DFT results

## rhombohedral BTO [R3m], Mg_Ti, in the growth that favours it most, with chemical potentials relative to the elements of -4.85 eV for Mg and -8.9 eV for Ti
r²SCAN with HSE06 band edges + a polaron self-interaction correction results
remark: not checked against measurements
formation energy in the -1 charge state with the Fermi level at the valence band maximum: 3.00 eV

## orthorhombic silicon carbodiimide nitride [Aea2], Ag_C, with chemical potentials relative to the elements of 0 eV for Ag and 0 eV for C
r²SCAN with HSE06 band edges + a polaron self-interaction correction results
remark: the host itself is unstable; the chemical potentials are unsure; not converged with the cell's size; not checked against measurements
formation energy in the -2 charge state with the Fermi level at the valence band maximum: 12.02 eV
defect formation energy E^f for a mid-gap Fermi level: 6.25 eV

## monoclinic scandium aluminum nitride ScAl₇N₈ [Cm], B_Sc, an ordered alloy, in the growth that favours it most, with chemical potentials relative to the elements of -1.72 eV for B and -3.33 eV for Sc
r²SCAN with HSE06 band edges + a polaron self-interaction correction results
remark: the host itself is unstable; the chemical potentials are unsure; not checked against measurements
formation energy in the +1 charge state with the Fermi level at the valence band maximum: -0.56 eV

## cristobalite-like germanium diselenide [I4̄2d], Cu_Ge, with the pure elements as reservoirs
HSE06 results
remark: not checked against measurements
formation energy in the -3 charge state with the Fermi level at the valence band maximum: 6.70 eV

## Al4Sb3As [P-43m], Ge on As's site, an ordered alloy, in the growth that favours it most, with chemical potentials relative to the elements of 0 eV for Ge and -1.22 eV for As
r²SCAN+rVV10 with HSE06 band edges results
remark: not checked against measurements
formation energy in the -1 charge state with the Fermi level at the valence band maximum: 0.84 eV
defect formation energy E^f for a mid-gap Fermi level: 0.13 eV